DFT results

In₃CuCa₃Si₂ (#157), neutral Oᵢ, supercell of 27 atoms | HSE06 hybrid DFT | density of states within about 0.4 eV of the Fermi level 0.223 states/eV per atom